Computed values

We ran PBE on Cs2PbSnBr5Cl (Amm2) (remark: doubtful: the cell and its end members may not have kept one structure) and found that its energy of mixing from Cs2PbSnBr6 and Cs2PbSnCl6 in the P4/mmm structure is 1.060 meV/atom.